DFT results

Q: What does DFT (r2SCAN) give for the Li_Si defect in Ti3SiC2 (P63/mmc, no. 194) (remark: not checked against measurements)?
A: The solution energy (against bulk Li and bulk Si) is 1.33 eV.